amorphous SiO2 with 4.1 OH/nm², reaction [C4H9O3P]H* + HfCl4 → [C4H9O3P]HfCl3* + HCl at a full inhibitor layer of butylphosphonic acid (bound by BuPO3H2 + OH* → PC4H10O3* + H2O; 3.4 per nm²), A = 1.45 nm² per cell / HSE06-D3(BJ)//r2SCAN+rVV10 (remark: not checked against measurements; an unconfirmed saddle; one patch of a glass that a learned potential made; the slab has a lower form) / transition-state energy relative to the separated reactants -1.09 eV / barrier height measured from the adsorbed state 0.93 eV